## substrate-free ZrO2 film 8 cation layers thick, cut parallel to the (100) plane of the tetragonal P42/nmc crystal, indexed with a = 3.6 Å, b = 3.6 Å, c = 5.2 Å, coverage of 3 HF per 37 Å² on each surface
r2SCAN+rVV10 results
remark: not checked against measurements; it may have no barrier to the lower form; sensitive to the arrangement of H; only metastable
interlayer spacing between cation layers 1 and 2 (numbered from the surface with the higher vacuum level): 1.753 Å
interlayer spacing between cation layers 2 and 3 (numbered from the surface with the higher vacuum level): 1.808 Å
interlayer spacing between cation layers 3 and 4 (numbered from the surface with the higher vacuum level): 1.783 Å
interlayer spacing between cation layers 4 and 5 (numbered from the surface with the higher vacuum level): 1.803 Å
interlayer spacing between cation layers 5 and 6 (numbered from the surface with the higher vacuum level): 1.834 Å
interlayer spacing between cation layers 6 and 7 (numbered from the surface with the higher vacuum level): 1.838 Å